DFT results

| crystal | system | method | remark | a_iso(⁷³Ge) [MHz] | ⁷³Ge axial hyperfine parameter b (defined by A∥ = a + 2b) [MHz] |
|---|---|---|---|---|---|
| diamond-cubic Ge | H–C defect pair (H_i–C_Ge), at the measured lattice, charge 0, spin 1/2, about C3v symmetry, nucleus: Ge with 1 H at 2.17 Å and 3 Ge at 2.41 to 2.42 Å, with the most spin | r²SCAN on HSE06 geometries | the isotropic part lacks core polarization | -64.4 | -27.2 |